Task: estimate the r2SCAN with spin–orbit coupling result for AuSiP (R3m).
Answer: spin splitting of the valence band 15 meV, valence-band spin-splitting coefficient α 0.22 eV Å and spin-orbit-induced spin splitting in the conduction band 88 meV

Task: estimate the DFT (r2SCAN) result for YNiSi2 (R-3m).
Answer: unscreened Drude plasma frequency ħω_p 4.66 eV, lowest principal unscreened plasma frequency 4.32 eV, lowest plasmon energy ħω_pl 16.92 eV, fraction of incident sunlight absorbed by an opaque specimen 51 %, visible transmittance T_vis at a film thickness of 10 nm 27 % and spectral width of the hyperbolic regime 0.00 eV

Task: estimate the DFT (r2SCAN) result for Mg3Pd2AgIn3 (P-62m).
Answer: magnitude of C_Q(In) 196 MHz and max. NQR freq. (In) 32.6 MHz

Q: What does r2SCAN+rVV10 give for C18H18FNO (P-1)?
A: The electron effective mass m_n* (density of states) is 4.4 m_0, the effective density of states for electrons at T = 300 K is 2.3e+20 cm^-3, the ΔE to next CB is 0.04 eV, the density of states effective mass of holes is 15 m_0, the effective density of states in the valence band at 300 K is 1.5e+21 cm^-3 and the valence-band separation E_v1 − E_v2 is 0.09 eV.

Q: What does r2SCAN+rVV10 give for Ta2WTe6 (C2/m)?
A: The electronic density of states at the Fermi level N(E_F) is 0.24 per eV per atom.

Task: estimate the DFT (r2SCAN) result for RhAg2Au8 (C2/m).
Answer: average QTAIM charge of Rh 0.06 e, average QTAIM charge of Ag 0.28 e and average QTAIM charge of Au -0.08 e

Task: estimate the DFT (r2SCAN) result for AmTa3O9 (P21/m).
Answer: formation energy relative to the convex hull 6 meV per atom, cohesive energy per atom 7.17 eV atom⁻¹, density ρ 9.24 g/cm^3 and ΔH_f (incl. SOC) -3.197 eV atom⁻¹

Q: What does r2SCAN+rVV10 give for Ca2Mg2Bi3 (C2/m)?
A: The per-atom electron population of the occupied Bi(6s) states is 1.8, the occupied Bi 6s band center relative to the valence band maximum is -10.74 eV, the per-atom electron population of the occupied Bi(6p) states is 4.7 and the occupied Bi 6p band center relative to the valence band maximum is -2.18 eV.

Q: What does hybrid DFT (HSE06) give for Rb2PbUS4 (P2/m)?
A: The computed smallest direct gap is 2.58 eV.

Task: estimate the hybrid DFT (HSE06) result for C7H7NO3 (P-1).
Answer: computed smallest direct gap 3.23 eV and computed band gap with SOC 3.06 eV

Task: estimate the r2SCAN+rVV10 result for Tl2CeAcS4 (P2/m).
Answer: hole mass along the b-axis 30 m_0

Q: What does DFT (r2SCAN) give for KCa3RhO6 (R-3c)?
A: The magnitude of C_Q(Ca) is 4.12 MHz, the max. NQR freq. (Ca) is 0.841 MHz, the electric field gradient V_zz at Rh is -18.9 ×10²¹ V/m², the EFG asymmetry (Rh) is 0.00, the electric field gradient V_zz at O is 8.79 ×10²¹ V/m² and the EFG asymmetry (O) is 0.50.

Q: What does r2SCAN+rVV10 give for La4B4Br5 (C2/m)?
A: The orbital-resolved DOS at E_F for La 5d (eV⁻¹ per La atom) is 0.084, the orbital-resolved DOS at E_F for La 4f (eV⁻¹ per La atom) is 0.023, the orbital-resolved DOS at E_F for B 2p (eV⁻¹ per B atom) is 0.052 and the orbital-resolved DOS at E_F for Br 4p (eV⁻¹ per Br atom) is 0.004.

Task: estimate the DFT (r2SCAN) result for Sr3Ga2Sn4 (C2/m).
Answer: electronic density of states at the Fermi level N(E_F) 0.12 per eV per atom

Q: What does DFT (r2SCAN) give for RbKTeO3 (P-3)?
A: The electric field gradient V_zz at O is 10.4 ×10²¹ V/m², the EFG asymmetry (O) is 0.10, the magnitude of C_Q(O) is 6.44 MHz and the max. NQR freq. (O) is 1.93 MHz.

Q: What does DFT (r2SCAN) give for La3Ni3Bi4 (I-43d)?
A: The CIELAB lightness L* is 73, the CIELAB a* (+ red, − green) is 0.00, the b* (CIELAB color) is 0.00 and the C* is 0.00.

Task: estimate the r2SCAN+U result for CrIrSbO6 (P42nm).
Answer: magnetic moment per atom 0.22 μ_B/atom

Task: estimate the DFT (r2SCAN) result for Zr8C2N3 (C2/m).
Answer: intraband plasma frequency 2.76 eV, square root of the mean-square Fermi velocity 3.05 ×10⁵ m/s, λ × ρ_0 21.5 ×10⁻¹⁶ Ω m², smallest principal plasma frequency 2.56 eV, max. plasma freq. 2.93 eV and best-axis ρλ 18.9 ×10⁻¹⁶ Ω m²

Task: estimate the r2SCAN+rVV10 result for Tl2MgU2Se6 (C2/m).
Answer: magnitude of the spin contribution to the uranium magnetic moment in the presence of SOC 1.88 Bohr magnetons

Q: What does DFT (r2SCAN) give for CrNiRh2 (I4/mmm)?
A: The electronic density of states at the Fermi level N(E_F) is 1.06 per eV per atom.

Task: estimate the r2SCAN+U+rVV10 result for RbWBr6 (C2/c).
Answer: magnetic moment per atom 0.12 μ_B/atom

Q: What does DFT (r2SCAN) give for KCuPO4 (Pbca)?
A: The formation energy is -2.01 eV atom⁻¹.

Task: estimate the r2SCAN+U+rVV10 result for Na2MnI2Cl2 (C2/m).
Answer: effective mass of electrons along the crystallographic b axis 1.1 m_0 and electron effective mass along a direction 9° from [100] 13 m_0

Q: What does r2SCAN+rVV10 give for Tl2AgGeBr5 (Cmc21)?
A: The average atomic basin volume of thallium from Bader analysis is 30.8 Å3, the average atomic basin volume of silver from Bader analysis is 22.7 Å3, the average atomic basin volume of germanium from Bader analysis is 18.4 Å3 and the average atomic basin volume of bromine from Bader analysis is 34.2 Å3.